Computed values

| Compound | Symmetry | System | Functional | Remark | Result |
|---|---|---|---|---|---|
| YRhSn | P-62m | r2SCAN structure | PBEsol + Boltzmann transport with a constant mean free path | the same calculation in r2SCAN missed its lab check; a component's sign depends on the scattering that is assumed; so anisotropic that a polycrystal's value can lie far from the mean | low-field Hall coefficient R_0 for H ∥ a at T = 295 K -0.208 ×10⁻¹⁰ m³/C; low-field ordinary Hall coefficient R_H at 295 K for B ∥ c 12.8 ×10⁻¹⁰ m³/C; direction-averaged ordinary low-field Hall coefficient R_H at 295 K (negative for electrons) 4.12 ×10⁻¹⁰ m³/C |
| B2 TlLa | - | r2SCAN structure | HSE06 + Boltzmann transport with a constant relaxation time | the same calculation in r2SCAN missed its lab check on Hall coefficients for a constant mean free path; the mean Hall coefficient's sign depends on the scattering that is assumed | 295 K ordinary Hall coeff. (low field, − for electrons, + for holes) -11.0 ×10⁻¹⁰ m³/C |
| PbPd2La2 | #127 | r2SCAN structure | r²SCAN + Boltzmann transport with a constant mean free path | this method missed its lab check; the mean Hall coefficient's sign depends on the scattering that is assumed; the bands' parts of the mean Hall coefficient nearly cancel, so unequal scattering could change even its sign | low-field Hall coefficient R_0 for H ∥ a at T = 295 K 0.657 ×10⁻¹⁰ m³/C; low-field ordinary Hall coefficient R_H at 295 K for B ∥ c -2.46 ×10⁻¹⁰ m³/C; direction-averaged ordinary low-field Hall coefficient R_H at 295 K (negative for electrons) -0.383 ×10⁻¹⁰ m³/C |
| palladium triphosphide | #204 | r2SCAN structure | r²SCAN + Boltzmann transport with a constant mean free path | this method missed its lab check | 295 K ordinary Hall coeff. (low field, − for electrons, + for holes) 4.30 ×10⁻¹⁰ m³/C |
| MgY2Ge2 | #127 | r2SCAN structure | PBEsol + Boltzmann transport with a constant relaxation time | the same calculation in r2SCAN missed its lab check on Hall coefficients for a constant mean free path | low-field Hall coefficient R_0 for H ∥ a at T = 295 K 0.556 ×10⁻¹⁰ m³/C; low-field ordinary Hall coefficient R_H at 295 K for B ∥ c 18.2 ×10⁻¹⁰ m³/C; direction-averaged ordinary low-field Hall coefficient R_H at 295 K (negative for electrons) 6.42 ×10⁻¹⁰ m³/C |
| MgCo6Ge6 | P6/mmm | r2SCAN structure | LAK + Boltzmann transport with a constant mean free path | the same calculation in r2SCAN missed its lab check; so anisotropic that a polycrystal's value can lie far from the mean | low-field Hall coefficient R_0 for H ∥ a at T = 295 K 4.57 ×10⁻¹⁰ m³/C; low-field ordinary Hall coefficient R_H at 295 K for B ∥ c -8.40 ×10⁻¹⁰ m³/C; direction-averaged ordinary low-field Hall coefficient R_H at 295 K (negative for electrons) 0.245 ×10⁻¹⁰ m³/C |
| Be3Nb | #166 | r2SCAN structure | LAK + Boltzmann transport with a constant relaxation time | the same calculation in r2SCAN missed its lab check on Hall coefficients for a constant mean free path | low-field Hall coefficient R_0 for H ∥ a at T = 295 K 1.88 ×10⁻¹⁰ m³/C; low-field ordinary Hall coefficient R_H at 295 K for B ∥ c -3.97 ×10⁻¹⁰ m³/C; direction-averaged ordinary low-field Hall coefficient R_H at 295 K (negative for electrons) -0.073 ×10⁻¹⁰ m³/C |
| SrIn3 | P63/mmc | r2SCAN structure | r²SCAN with spin–orbit coupling + Boltzmann transport with a constant relaxation time | the same calculation in r2SCAN missed its lab check on Hall coefficients for a constant mean free path | low-field Hall coefficient R_0 for H ∥ a at T = 295 K 0.739 ×10⁻¹⁰ m³/C; low-field ordinary Hall coefficient R_H at 295 K for B ∥ c 5.53 ×10⁻¹⁰ m³/C; direction-averaged ordinary low-field Hall coefficient R_H at 295 K (negative for electrons) 2.34 ×10⁻¹⁰ m³/C |
| Ni3Y2Si5 | #72 | r2SCAN structure, axes c < a < b | r²SCAN + Boltzmann transport with a constant mean free path | this method missed its lab check | low-field Hall coefficient R_0 for H ∥ a at T = 295 K 5.86 ×10⁻¹⁰ m³/C; normal Hall coefficient at 295 K (low field along b, negative for n-type conduction) 9.84 ×10⁻¹⁰ m³/C; low-field ordinary Hall coefficient R_H at 295 K for B ∥ c 11.0 ×10⁻¹⁰ m³/C; direction-averaged ordinary low-field Hall coefficient R_H at 295 K (negative for electrons) 8.90 ×10⁻¹⁰ m³/C |
| NiScGe | #62 | r2SCAN structure, axes b < a < c | LAK + Boltzmann transport with a constant relaxation time | the same calculation in r2SCAN missed its lab check on Hall coefficients for a constant mean free path; so anisotropic that a polycrystal's value can lie far from the mean | low-field Hall coefficient R_0 for H ∥ a at T = 295 K 6.09 ×10⁻¹⁰ m³/C; normal Hall coefficient at 295 K (low field along b, negative for n-type conduction) 1.48 ×10⁻¹⁰ m³/C; low-field ordinary Hall coefficient R_H at 295 K for B ∥ c 2.04 ×10⁻¹⁰ m³/C; direction-averaged ordinary low-field Hall coefficient R_H at 295 K (negative for electrons) 3.20 ×10⁻¹⁰ m³/C |
| D022-Ga3Ti | - | r2SCAN structure | HSE06 + Boltzmann transport with a constant relaxation time | the same calculation in r2SCAN missed its lab check on Hall coefficients for a constant mean free path; a component's sign depends on the scattering that is assumed | low-field Hall coefficient R_0 for H ∥ a at T = 295 K -0.550 ×10⁻¹⁰ m³/C; low-field ordinary Hall coefficient R_H at 295 K for B ∥ c 1.08 ×10⁻¹⁰ m³/C; direction-averaged ordinary low-field Hall coefficient R_H at 295 K (negative for electrons) -0.007 ×10⁻¹⁰ m³/C |
| Cu4KSe3 | #123 | r2SCAN structure | r²SCAN + Boltzmann transport with a constant relaxation time | this method missed its lab check on Hall coefficients for a constant mean free path; so anisotropic that a polycrystal's value can lie far from the mean | low-field Hall coefficient R_0 for H ∥ a at T = 295 K 11.3 ×10⁻¹⁰ m³/C; low-field ordinary Hall coefficient R_H at 295 K for B ∥ c 2.63 ×10⁻¹⁰ m³/C; direction-averaged ordinary low-field Hall coefficient R_H at 295 K (negative for electrons) 8.41 ×10⁻¹⁰ m³/C |
| α-tungsten monoboride | - | - | r²SCAN + Boltzmann transport with electron-phonon scattering | this method missed its lab check on Hall coefficients for a constant mean free path | low-field Hall coefficient R_0 for H ∥ a at T = 295 K -1.39 ×10⁻¹⁰ m³/C; low-field ordinary Hall coefficient R_H at 295 K for B ∥ c -0.470 ×10⁻¹⁰ m³/C; direction-averaged ordinary low-field Hall coefficient R_H at 295 K (negative for electrons) -1.09 ×10⁻¹⁰ m³/C; phonon-limited Hall mobility at 295 K from direction-averaged transport coefficients 7.4 cm²/Vs |
| YRhGa | Pnma | r2SCAN structure, axes b < a < c | r²SCAN + Boltzmann transport with a constant mean free path | this method missed its lab check; the bands' parts of the mean Hall coefficient nearly cancel, so unequal scattering could change even its sign; so anisotropic that a polycrystal's value can lie far from the mean | low-field Hall coefficient R_0 for H ∥ a at T = 295 K 4.86 ×10⁻¹⁰ m³/C; normal Hall coefficient at 295 K (low field along b, negative for n-type conduction) -10.8 ×10⁻¹⁰ m³/C; low-field ordinary Hall coefficient R_H at 295 K for B ∥ c 3.60 ×10⁻¹⁰ m³/C; direction-averaged ordinary low-field Hall coefficient R_H at 295 K (negative for electrons) -0.771 ×10⁻¹⁰ m³/C |
| Co6HfGe6 | #191 | r2SCAN structure | r²SCAN with spin–orbit coupling + Boltzmann transport with a constant mean free path | the same calculation in r2SCAN missed its lab check; so anisotropic that a polycrystal's value can lie far from the mean | low-field Hall coefficient R_0 for H ∥ a at T = 295 K 0.471 ×10⁻¹⁰ m³/C; low-field ordinary Hall coefficient R_H at 295 K for B ∥ c 5.07 ×10⁻¹⁰ m³/C; direction-averaged ordinary low-field Hall coefficient R_H at 295 K (negative for electrons) 2.00 ×10⁻¹⁰ m³/C |
| SnGa5Ba5 | #187 | r2SCAN structure | PBEsol + Boltzmann transport with a constant relaxation time | the same calculation in r2SCAN missed its lab check on Hall coefficients for a constant mean free path; may not be converged | low-field Hall coefficient R_0 for H ∥ a at T = 295 K 12.8 ×10⁻¹⁰ m³/C; low-field ordinary Hall coefficient R_H at 295 K for B ∥ c -11.8 ×10⁻¹⁰ m³/C; direction-averaged ordinary low-field Hall coefficient R_H at 295 K (negative for electrons) 4.58 ×10⁻¹⁰ m³/C |